DFT results

Calculations on a neutral N vacancy in Ti5N4 [I4/m] (N-rich) with DFT-r2SCAN yield an E_form of 3.7 eV.
With RPBE, we obtain for the (0001) trigonal ScZn₂Ge₂ surface [P3̄m1, trigonal] (slab: large) a DFT-RPBE adsorption energy E_ads of H of -0.18 eV, a DFT-RPBE adsorption energy E_ads of Cl of -0.60 eV and a RPBE adsorption energy of H relative to that of Cl of 0.42 eV.
Calculations on cementite-type Cr₃C with DFT-r2SCAN yield a theoretical density of 7.16 g/cm3, an E_compound − E_competing phases of 113 meV/atom, an E_coh of 4.41 eV/atom and a D(EF) of 0.60 per eV per atom.
Calculations on tetragonal Hg₂GeSiP₄ [I4̄, tetragonal] with DFT-r2SCAN yield a cell volume per atom of 22 Å³/atom.
Calculations on orthorhombic Sc₃Sb₂Se [Immm, orthorhombic] with RPBE (remark: +0.18 eV on another face) yield a DFT-RPBE adsorption energy E_ads of N of 0.38 eV.
Calculations on triclinic CrSiF₆ [P1̄, triclinic] with r2SCAN+U yield a rigidity modulus of 25 GPa and an elastic modulus (E) of 58 GPa.
With DFT-r2SCAN, we obtain for the (3 1 0) tetragonal Ba₁₁Sr₄PdO₁₆ surface [I4/mmm, tetragonal] (remark: perhaps lowered by a distortion) a γ_surf of 0.5 J/m2.
With HSE06 with spin-orbit coupling where it matters, averaged at 300 K, over all directions, we obtain for RuPS [P21/c] a direction-averaged hole mass from HSE06 of 0.83 m₀.
With r2SCANh, we obtain for Sc7InAl24N32 [Cmm2] a cell volume per atom of 11 Å³/atom.
Calculations on tetragonal FeCo₅Ga₄ [P4/mmm, tetragonal] with DFT-r2SCAN yield a rigidity modulus of 96 GPa and an elastic modulus (E) of 247 GPa.
With the study of a defect (r2SCAN+rVV10, against HSE06's band edges, with one trapped carrier's self-interaction removed), we obtain for a Liᵢ center in monoclinic SiSeS [P2₁/c, monoclinic] a defect formation energy at mid-gap under the most favorable growth conditions of 0.53 eV and an interstitial formation energy at mid-gap (elemental reference) of -1.39 eV.
With DFT-r2SCAN, we obtain for hexagonal Ca₂Mg₁₂Pt₇ [P6̄, hexagonal] a theoretical density of 7.07 g/cm3, an E_compound − E_competing phases of 16 meV/atom, an E_coh of 3.83 eV/atom and a D(EF) of 0.33 per eV per atom.
Calculations on rhombohedral Ca₂Zn₂Te [R3̄m, rhombohedral] (without spin polarization) with DFT-r2SCAN yield a theoretical energy gap of 0.0 eV.
Calculations on Mg6Cu16Si7 [Fm-3m] with DFT-r2SCAN yield a theoretical density of 5.81 g/cm3, an E_compound − E_competing phases of -13 meV/atom, an E_coh of 3.82 eV/atom and a D(EF) of 0.19 per eV per atom. Experimentally, it has a density of 5.57 g/cm³ (Th6Mn23 type).
Calculations on the (0 0 1) tetragonal Fe₂As surface [P4/nmm, tetragonal] with the study of adsorption in BEEF-vdW (on RPBE's structures) yield a BEEF-vdW ensemble spread of the H* binding energy of 0.16 eV, a BEEF-vdW ensemble spread of the O* binding energy of 0.23 eV and a spread of the difference between the H* and O* binding energies across the BEEF-vdW ensemble of 0.14 eV.
Calculations on triclinic Sr₁₆Cu₇MoO₂₈ [P1, triclinic] with r2SCAN+U (remark: the magnetic order is undecided) yield a largest atom-resolved magnetic moment of 0.60 Bohr magnetons, a net magnetization of 0.02 T and a ferromagnetic stabilization energy relative to the lowest competing magnetic order of -15 meV per magnetic atom.
With DFT-r2SCAN, we obtain for monoclinic Ba₃IrIn [P2₁/c, monoclinic] a net magnetic moment μ of 0.0 μ_B/atom.
With the study of adsorption in the RPA (on RPBE's orbitals and structures), we obtain for the (0001) surface of Nb3AlC2 [P63/mmc] a RPA energy of CO bound to a single surface atom minus that at its lowest-energy other site of 0.64 eV.
Calculations on monoclinic K₂Ti₄O₉ [C2/m, monoclinic] with r2SCAN+rVV10 yield an enthalpy of formation of -3.2 eV/atom.
With r2SCAN+rVV10, we obtain for K5CuO2S [P4/mmm] an enthalpy of formation of -1.2 eV/atom.
With r2SCANh, we obtain for In24Al7BiP32 [P-43m] a theoretical Eg^SOC of 1.28 eV, a theoretical density of 4.38 g/cm3 and an E_compound − E_competing phases of 32 meV/atom.
Calculations on interstitial Cd in Nb3Si [I-4] with DFT-r2SCAN (remark: with the framework broken) yield an Eb of one added Cd atom of -4.56 eV.
Calculations on monoclinic Be₁₅SnTe₈S₈ [C2, monoclinic] with r2SCANh yield a cell volume per atom of 19 Å³/atom.
Calculations on the (1 0 0) cubic Nd₃ZnN surface [Pm3̄m, cubic] with RPBE yield a DFT-RPBE adsorption energy E_ads of H of -0.68 eV.